Computed values

formula & symmetry & case & functional & remark & energy of formation [eV] \\
\hline
TaMoS$_4$ & P$\bar{6}$m2 & neutral S-on-Mo antisite (SMo), supercell size: 24 atoms, reference: pure elements & PBEsol & doubtful: it includes the strain energy of another functional's geometry & 5.43 \\
GeSi$_2$N$_4$ & P2$_1$/m & neutral N vacancy (VN) (site 2 of 4), supercell size: 28 atoms, reference: pure elements & LDA & - & 5.07 \\
TiW$_2$ & Cmmm & neutral Ti vacancy (VTi), 36-atom supercell, W-rich conditions & PBE & - & 3.44 \\
Zr$_2$Ta$_3$ & R$\bar{3}$m & neutral Ta vacancy (VTa) (14-fold site), 35-atom supercell, Zr-rich conditions & PBEsol & - & 2.55 \\
Ta3Mn3Sb2 & Pmm2 & neutral Ta-on-Sb antisite (site 1 of 2), 32-atom cell, from the pure elements & r2SCAN & doubtful: it includes the strain energy of another functional's geometry & 0.15 \\
Ba$_3$Sr & Fm$\bar{3}$m & neutral Ba vacancy (VBa) (next to 8 Ba), 32-atom supercell, Ba-rich conditions & PET-OMat-S (machine-learned potential) & - & 0.71 \\
ZrO2 & Pca21 & neutral H interstitial, 24-atom cell, O-rich & PBEsol & - & 2.10 \\
cubic aluminium arsenide & - & neutral As vacancy (VAs), 54-atom supercell, As-rich conditions & LDA & - & 3.96 \\
InGaTe2 & R-3m & neutral Te vacancy, 28-atom cell, from the pure elements & PBEsol & doubtful & 1.89 \\
Ni$_4$AuCuSn$_2$ & R$\bar{3}$m & neutral Ni vacancy (VNi) (next to 1 Au, 3 Cu, 6 Ni and 4 Sn), supercell size: 32 atoms, reference: pure elements & LDA & doubtful: it includes the strain energy of another functional's geometry & 0.24 \\
ScAlN$_2$ & C2/m & neutral N vacancy (VN), +1% biaxial strain in the (11$\bar{2}$0) plane (cubic {110}), 36-atom supercell, referenced to the pure elements & PBE & - & 3.58 \\
columbium carbide (NbC) & P6$_3$/mmc & neutral interstitial O atom (O$_{\mathrm{i}}$), 36-atom supercell, Nb-rich conditions & SevenNet-0 (machine-learned potential) & - & 0.22 \\